DFT results

| crystal | space group | system | functional | remark | result |
|---|---|---|---|---|---|
| Ti2Si | I4/mcm | (100) surface, 15.2 Å film | SCAN+rVV10 | - | average DOS within approximately ±0.2 eV of the Fermi level 0.678 states/eV per atom |
| GaNiYb | Pnma | (0 0 1)-oriented surface, 3.7 Å film | r2SCAN | doubtful | average DOS within approximately ±0.2 eV of the Fermi level 2.358 states/eV per atom |
| Zn5MnHf6 | Immm | (0 0 1)-oriented surface, 13.7 Å film | HISS | - | average DOS within approximately ±0.2 eV of the Fermi level 0.494 states/eV per atom |
| Pd2Te3 | R-3m | (11-20)-oriented surface, 4.0 Å film | HSE06 | - | average DOS within approximately ±0.2 eV of the Fermi level 0.222 states/eV per atom |
| CuFeZr3 | C2/m | (1 0 0)-oriented surface, 11.8 Å film | r2SCAN+rVV10 | - | average DOS within approximately ±0.2 eV of the Fermi level 0.884 states/eV per atom |
| CaPdNiP2 | I-4m2 | (100) surface, 6.0 Å film | LDA | - | average DOS within approximately ±0.2 eV of the Fermi level 0.449 states/eV per atom |
| Ga3CuBa | I4mm | (1 0 0)-oriented surface, 4.4 Å film | r2SCAN | - | average DOS within approximately ±0.2 eV of the Fermi level 0.754 states/eV per atom |
| Ni3PtCr | C2/m | (1 0 0)-oriented surface, 12.7 Å film | PBEsol | - | average DOS within approximately ±0.2 eV of the Fermi level 1.520 states/eV per atom |
| ZnRh2B | Cmcm | (1 1 0)-oriented surface, 13.9 Å film | HISS | - | average DOS within approximately ±0.2 eV of the Fermi level 0.227 states/eV per atom |
| NiTi2 | I4/mmm | - | PBEsol | - | average DOS within approximately ±0.2 eV of the Fermi level 0.754 states/eV per atom; average band velocity magnitude at EF 3.437 10⁵ m/s |
| RhPt8Al2 | C2/m | (100) surface, 13.3 Å film | r2SCAN | - | average DOS within approximately ±0.2 eV of the Fermi level 0.924 states/eV per atom |
| ZrTi2V2N5 | I4/mmm | (110) surface, 4.2 Å film | vdW-DF-cx | - | average DOS within approximately ±0.2 eV of the Fermi level 0.692 states/eV per atom |